| compound | symmetry | system | method | remark | result | measured |
|---|---|---|---|---|---|---|
| In2PAs | P3m1 | - | PET-OMat-S+D3(BJ) (machine-learned potential) | - | C44 23.01 GPa; VRH Poisson's ratio 0.296; empirical Vickers hardness estimate 4.133 GPa; longitudinal acoustic velocity (polycrystalline average) 4.279 km s⁻¹; polycrystalline transverse sound velocity 2.305 km s⁻¹; elastic-constant Debye temperature T$_{D}$ 255.2 K | - |
| BaCaRu$_{2}$O$_{6}$ | Imm2 | - | DFT (LDA) | - | cell volume per atom 11.6 Å3/atom | - |
| Ba2TiZrO6 | P4/mmm | +1% uniaxial strain along [100] | rigid-ion Morse (force field) | - | elastic strain energy 1.091 meV/atom; tension-positive uniaxial stress 2.536 GPa | - |
| B2 rubidium bromide | - | - | WC | - | calculated E$_{g}$ (direct) 3.941 eV | RbBr (rocksalt, Fm-3m): band gap 7.4 eV |
| Fe2Pt3Ni3 | P4mm | +2% uniaxial strain along [001] | DFT-PBE | - | calculated electronic band gap 0.00 eV | - |
| hafnium nitride | P6$_{3}$/mmc | - | DFT-PBE | - | density of states within about 0.2 eV of the Fermi energy 0.256 states/eV per atom; mean carrier speed at the Fermi energy 4.995 10⁵ m/s | - |
| Zr$_{2}$VS$_{4}$Se$_{2}$ | - | sheet | DFT-PBE | - | vacuum work function 5.76 eV | - |
| Sr2HfGeO6 | Fm-3m | - | DFT (LDA) | - | cell volume per atom 12.0 Å3/atom | - |
| In$_{3}$GaN$_{2}$As$_{2}$ | P3m1 | - | DFT-PBEsol | - | density of states within about 0.2 eV of the Fermi energy 0.113 states/eV per atom | - |
| TiMoSe$_{2}$S$_{2}$ | P$\bar{6}$m2 | ε$_{biax}$ = -2% in the (0001) plane | PBE+D3(BJ) | - | density of states within about 0.2 eV of the Fermi energy 0.266 states/eV per atom; elastic strain energy 9.085 meV/atom; average in-plane normal stress (+ tensile, − compressive) -3.653 GPa | - |
| W$_{2}$Mo$_{2}$S$_{3}$Se$_{5}$ | Cm | ε$_{biax}$ = +2% in the (100) plane | PBE+D3(BJ) | - | calculated electronic band gap 0.67 eV | - |
| 2H-TaS2 | P63/mmc | - | DFT-r2SCAN | - | density of states within about 0.2 eV of the Fermi energy 0.728 states/eV per atom | - |
| ScHf$_{2}$Nb | Pmm2 | biaxially strained by -3% in the (001) plane, cell otherwise fixed | SevenNet-0 (machine-learned potential) | doubtful: it relaxed to a cell whose proportions differ from the given one's by over 8% | elastic strain energy 24.90 meV/atom; average in-plane normal stress (+ tensile, − compressive) -6.535 GPa | - |
| In2GaAs2Sb | P-3m1 | - | optB88-vdW | - | density of states within about 0.2 eV of the Fermi energy 0.511 states/eV per atom | - |
| Mg3HgO4 | P2/m | - | DFT-PBE | - | cell volume per atom 11.2 Å3/atom | - |
| zirconia | I4/m | - | DFT-PBEsol | - | volumetric mass density 4.801 g/cm^3; mean distance to the closest neighbouring atom 1.991 Å; a-axis lattice constant 9.251 Å; unit-cell parameter c 3.984 Å; avg. NN distance at the Zr site (4 neighbors) 2.029 Å | ZrO2 (phase not stated): density 6.1 g/cm³ (structural zirconia ceramic) |